crystal & case & method & isotropic ¹³C hyperfine coupling constant [MHz] & b(¹³C) (where A∥ = a + 2b) [MHz] & atomic spin population (Voronoi partitioning) [electrons] & net s-electron spin within the atom's projector augmented-wave sphere [electrons] & N$_p$↑ − N$_p$↓ in the atom's PAW sphere [electrons] \\
\hline
diamond (C) & substitutional mercury atom (HgC), charge 0, spin 1, about C2v symmetry, nucleus: C with 4 C at 1.49 to 1.57 Å, 1.49 Å from the atom with the most spin, mean of 4 alike & HSE06 hybrid DFT & -9.88 & 0.67 & 0.000 & -0.003 & -0.009 \\